DFT results

silicon-doped wurtzite GaN (12.5% of the cation sites) with 4.17% compensating cation vacancies, stress-free, one quasi-random Ga40Si6N48 cell, uniform polarization reversal through the layered hexagonal structure / HSE06 on r2SCAN+rVV10 geometries (remark: not checked against measurements) / ΔEsw (switching barrier) 434.2 meV per formula unit
bare Ru(0001), reaction Ru(EtCp)(NC4H4) → C11H12NRu* + H* (by C-H scission; Ru(EtCp)(NC4H4) = (ethylcyclopentadienyl)(pyrrolyl)ruthenium) at a full inhibitor layer of aniline (bound by aniline → C6H6N* + ½ H2; 1.9 per nm²), 1.57 nm² cell / optB88-vdW//r2SCAN+rVV10 (remark: not checked against measurements; a spectator ligand has slipped on or left its metal; no path to this product was searched; the inhibitors move aside, over an unknown barrier) / ΔEr for forming the adsorbed products from the non-interacting reactants -1.52 eV
the gas-phase ion-pair formation e⁻ + AlHCl2 → AlCl2⁺ + H⁻ + e⁻ / CCSD(T)//ωB97X-D3(BJ) (remark: not checked against measurements) / Eth (thermochemical, 0 K) 10.69 eV
α-cristobalite SiO2(101) with 4.9 single silanols per nm², reaction O-MoCl4* + H2S → O-MoCl3(SH)* + HCl (co-reactant's ligand exchange; following O-H* + MoCl5 → O-MoCl4* + HCl; the grafted Mo is bonded to one O of the surface), 1.63 nm² cell / rev-vdW-DF2//r2SCAN+rVV10 (remark: r2SCAN+rVV10 missed its lab check on barriers) / activation barrier from the adsorbed state 0.70 eV / ETS − E(separated reactants) 0.01 eV / reverse activation barrier measured from the adsorbed final state 0.37 eV / overall activation energy, largest rise from any state to a later one, with desorption included 0.80 eV
V_O defect in amorphous In-Ga oxide, In/Ga = 3/1, mean over O sites bonded to 3 In + 1 Ga / DFT (r2SCAN) (remark: a learned potential made the glass; not checked against measurements) / ΔE vs the average O site for the +2 charge state 0.03 eV
low-density amorphous structure of InGaZnO₄ at 5.24 grams per cubic centimetre, H atom (neighbours In at 1.80 Å (which has 5 O); nearest O at 2.61 and 2.66 Å) at interstitial H (charge -1; as H on metal; nearest metals In at 1.8 Å, Zn at 2.7 Å, Zn at 2.7 Å, Ga at 2.9 Å and Ga at 3.3 Å) / HSE06 on r2SCAN geometries (remark: such values missed their lab check, which had only other elements; a learned potential made the glass; usually not the lowest form at this charge) / C_Q (e²qQ/h) of ²H 0.048 MHz / asymmetry parameter of the nuclear quadrupole interaction 0.03
gaseous CCl2, name: dichloromethylene / r2SCAN-D4//ωB97X-D3(BJ) (remark: this method's mean absolute error is over its lab check's limit) / ionisation energy (vertical) 9.74 eV / adiabatic electron affinity (AEA) 1.78 eV
acetylacetonate ligand transfer to the Al/Sc-terminated Al₃Sc(111) surface (AlH(acac)* → AlH* + acac*), acac: acetylacetonate / r2SCAN+rVV10//rev-vdW-DF2 (remark: the same calculation in rev-vdW-DF2 missed its lab check; DFT didn't follow the whole path) / transition-state energy relative to the adsorbed reactant 0.83 eV
orthorhombic titanium disilicide (space group No. 70), substrate-free layer, 1.24 nm thick, parallel to the (010) plane, with a the shortest axis and c the longest, 18 atomic layers, both faces Si-terminated and cut 0.72 Å above the next Ti layer, 300 K, current along [10-1] / PBEsol on rescaled r2SCAN geometries (remark: not checked against measurements) / ballistic conductance per unit width for a Fermi level shift of -0.2 eV 8.32 G₀/nm / ballistic conductance per unit width for a Fermi level shift of -0.1 eV 7.77 G₀/nm / ballistic conductance per unit width for a Fermi level shift of +0.1 eV 6.94 G₀/nm / ballistic conductance per unit width for a Fermi level shift of +0.2 eV 6.21 G₀/nm
clean Cu(111) surface after uptake of 13.7 S atoms/nm², reaction 1/2 S2(g) → S(surface), 0.66 nm² cell / r2SCAN+rVV10 (remark: this method missed its lab check; a rebuilt layer, which a real surface needn't reach) / avg. reaction energy, zero to current coverage -1.64 eV / avg. reaction energy, initial coverage 9.1 nm⁻², final coverage as stated -1.21 eV
hexagonal tantalum disilicide (space group No. 180), neutral vacancy on the Si sublattice, rich limits set by the pure elements or spontaneous vacancies, ignoring other compounds / DFT (r2SCAN) (remark: not checked against measurements) / formation energy under Ta-rich conditions 1.30 eV / formation energy under Si-rich conditions 1.99 eV
BN (space group F-43m), interstitial H next to interstitial H, charge 0, atom: N with 1 H at 0.99 Å and 3 B at 1.54 Å, 1.0 Å from the defect / PBEsol ΔSCF on r2SCAN geometries (remark: such values missed their lab check) / N 1s core-electron binding energy shift (ΔCEBE) relative to the pristine lattice 0.28 eV
amorphous In-Ga-Zn oxide (In:Ga:Zn = 2:3:1), In atom (neighbours O at 2.08, 2.09, 2.11, 2.16 and 2.17 Å; nearest metal Ga at 3.10 Å; 4.34 Å from the defect) at an O vacancy (charge +1; the missing O was bonded to 2 In and 1 Ga; nearest metals Ga at 1.8 Å, In at 2.5 Å, In at 2.5 Å, Zn at 2.9 Å and Ga at 3.0 Å) / DFT (r2SCAN) (remark: not checked against measurements; a learned potential made the glass; it may ionize in a larger cell; this method's Ga and In couplings were 30 to 70% too small in two measured radicals; the isotropic part lacks core polarization; this form is never the stable one in HSE06) / Fermi contact term for ¹¹⁵In 129 MHz / principal ¹¹⁵In hyperfine coupling constant of least magnitude 127 MHz / ¹¹⁵In hyperfine coupling tensor principal component (intermediate in magnitude) 127 MHz / principal hyperfine parameter Aii of ¹¹⁵In (largest in magnitude) 132 MHz
gas-phase reaction HfCpCl3 + SiH3NHSiH3 → Hf(N(SiH3)2)CpCl2 + HCl, second reactant: a molecular model of an imide bridge; surface modeled: silicon nitride / PW6B95-D3(BJ)//ωB97X-D3(BJ) (remark: not checked against measurements) / activation enthalpy ΔH‡ at 298 K for the singlet pathway from isolated reactants 62.8 kJ mol⁻¹
H interstitial in 1:3:2 (In:Ga:Zn) amorphous In-Ga-Zn oxide, 168-atom sample no. 8 / HSE06 (relaxed in HSE06) (remark: a learned potential made the glass; the activation energy is too high, to judge by measurements) / long-range migration enthalpy Em from the ground-state site, q = +1 1.24 eV
gas-phase reaction MoH2Cp2 + cyclo[OSiH2OSiH2OSiH2] → MoH(OSiH2OSiH2OSiH3)Cp2, second reactant: a molecular model of a siloxane ring of three Si; surface modeled: silica / PW6B95-D3(BJ)//ωB97X-D3(BJ) (remark: not checked against measurements; part of the path wasn't followed, so the barrier may be higher) / activation enthalpy ΔH‡ at 298 K for the singlet pathway from isolated reactants 183.9 kJ mol⁻¹
reaction WF₂Cl₃(g) + e⁻ → WFCl₃⁺(g) + F⁻(g) + e⁻ / CCSD(T)//ωB97X-D3(BJ) (remark: not checked against measurements) / Eth (thermochemical, 0 K) 9.44 eV
zinc-blende InP (space group F-43m), V on In's site, neutral, 2 unpaired electrons, 1e20 defects/cm³ / r2SCAN + T-matrix and Boltzmann transport (remark: this method missed its lab check; leaves out scattering by the defect's spin or reorientation) / κL at 200 K 47.9 W m-1 K-1 / κL at 400 K 26.2 W m-1 K-1 / κL at 600 K 17.3 W m-1 K-1
rhombohedral InGaZnO₄ (R3m) with Tl substituting for 11.1% of the In (1.4×10²¹ dopants per cm³), crystal with Ga and Zn in separate layers, periodic array of neutral dopants, at the undoped r2SCAN lattice, no spin-orbit coupling / DFT (r2SCAN) (remark: the same calculation in HSE06 missed its lab check) / calculated dopant-induced band-gap change ΔEg between host-derived band edges -0.128 eV
Mo(110)-(2×1) with 0.5 ML of O in threefold hollow sites, C atom (bonded to H and 2 C) of intact adsorbed acetylacetone (enol), coverage 0.89 per nm² / r2SCAN ΔSCF on r2SCAN+rVV10 geometries (remark: not checked against measurements; at best metastable, as a reacted form is lower) / core-level C 1s binding-energy shift (relative to C bonded to H and 2 C in gaseous Hacac, after adding the adsorbate-free surface's work function) -0.70 eV / initial-state part of the C 1s shift (relative to C bonded to H and 2 C in gaseous Hacac, after adding the adsorbate-free surface's work function) 1.65 eV / final-state (screening) part of the C 1s shift (relative to C bonded to H and 2 C in gaseous Hacac, after adding the adsorbate-free surface's work function) -2.35 eV
silicon-I, As-Sn pair (As_Si–Sn_Si), charge +1, atom: Si with 3 Si at 2.35 to 2.36 Å and 1 As at 2.40 Å, 2.4 Å from the defect / HSE06 ΔSCF on r2SCAN geometries (remark: such values missed their lab check; one k-point can split like atoms by about 0.3 eV; the frozen core may make Si's shifts 10 to 20% too large) / Si 2p core-electron binding energy shift (ΔCEBE) relative to the pristine lattice 0.80 eV
baddeleyite-type hafnia, Si-Sn pair (Si_Hf–Sn_Hf), charge 0, atom: O with 1 Si at 1.67 Å, 1 Sn at 2.07 Å and 1 Hf at 2.11 Å, 1.7 Å from the defect / HSE06 ΔSCF on r2SCAN geometries (remark: such values missed their lab check) / O 1s core-level shift relative to the same site in the perfect crystal 1.25 eV / O 1s binding energy minus its site-averaged value in the defect-free lattice 0.99 eV
Al(Me-amd)Cl₂ adsorbed on Al/Rh-terminated RhAl(110), Me-amd: N,N'-dimethylacetamidinate / optB88-vdW//rev-vdW-DF2 (remark: the same calculation in rev-vdW-DF2 missed its lab check) / adsorbate binding energy (negative = attractive) -1.86 eV / formation energy with Al(s), CH₄(g), NH₃(g), HCl(g) and H₂(g) as reference species -1.27 eV
the aqueous equilibrium [Ca(NH3)(H2O)7]²⁺ ⇌ [Ca(NH3)(OH)(H2O)4]⁺ + 2 H2O + H⁺ / PBE0-D3(BJ)/SMD//B3LYP-D4 with no outer waters and a literature proton hydration energy (remark: the same calculation in ωB97M-V/SMD missed its lab check; the method's mean absolute error on like measurements is 4.1 log units) / acid dissociation constant (pKa) at 25 °C 14.7